Simulation summary

Er4O4S3 (Amm2)
functional: HSE
remark: 4f levels left out
calculated smallest valence-to-conduction band separation at the same k-point: 3.02 eV
calculated band gap with SOC: 3.01 eV

orthorhombic Zn2BaO3 (Immm, No. 71)
functional: r²SCAN
crystallographic density Dx: 6.57 g/cm³
decomposition energy (negative if stable): 23 meV/atom
E_coh: 4.26 eV atom⁻¹

monoclinic GaCdAgTe3 (Cm, No. 8), temperature: 300
functional: Boltzmann equation in the hybrid HSE06
orientationally averaged κph at room temperature from the BTE with HSE06 force constants: 2.25 W/mK
min. principal κL (300 K, BTE, HSE06): 2.10 W/mK
anisotropy factor κ_lat(max)/κ_lat(min) at room temperature from the BTE with the HSE06 hybrid functional: 1.15
average fractional linewidth Γ/ω at room temperature from the HSE06 phonon BTE: 2.91 %
HSE06 BTE fraction of phonon thermal conductivity arising from intermode tunneling at room temperature: 2.79 %

(101) orthorhombic IrHoSi2 surface (Cmcm, No. 63)
functional: r²SCAN
specific surface energy: 1.52 J/m²

(11-21) hexagonal In3Ni2Sc3 surface (P-62m, No. 189), spin polarization neglected
functional: r²SCAN
specific surface energy: 1.24 J/m²

orthorhombic iron diboride (Pnma, No. 62)
functional: perturbation theory (r2SCAN)
electronic relative permittivity εel provided to AMSET: 30.4

bazirite (barium zirconium silicate)
functional: r²SCAN
magnetic moment: 0.00 μ_B/atom

tetragonal GaIn2P3 (I-4m2, No. 119)
functional: r²SCAN
calculated band gap: 1.22 eV

monoclinic V2HfO6 (C2/m, No. 12)
functional: r2SCAN+U with the gap of HSE06, with independent particles
imaginary refractive index k of the film at 365 nm: 0.19
thin-film refractive index (n) at λ = 365 nm: 2.25

tetragonal Al2GeTe (I-42d, No. 122)
functional: Boltzmann equation in r2SCAN+rVV10
off-diagonal fraction κOD/κL at room temperature (BTE, r2SCAN): 0.65 %
ratio of κL in the most conductive direction to that in the least conductive at room temperature (Boltzmann transport, r²SCAN): 1.09
lattice contribution to the thermal conductivity along the least conducting axis at room temperature, calculated by solving the BTE with the r²SCAN functional: 21.50 W/mK
mean relative spectral width of the phonon modes at room temperature from Boltzmann transport theory at the r²SCAN level: 0.72 %
κl,avg (300 K, phonon BTE, r2SCAN): 22.76 W/mK

(101) tetragonal AlMg2AgS4 surface (I-42m, No. 121)
functional: r2SCAN+rVV10
specific surface energy: 0.78 J/m²

monoclinic Hg3Tl2Te4 (C2/c, No. 15)
functional: phonons at Γ and the response to a field (r2SCAN+rVV10)
εs (AMSET input): 27.6
ħω_po: 9 meV